DFT results

| Formula | Symmetry | Method | Frequency of the lowest Γ-point optical mode (negative values denote imaginary frequencies) [cm^-1] |
|---|---|---|---|
| cubic TiOsIn2 | No. 216 | SevenNet-l3i5 (machine-learned potential) | -46.37 |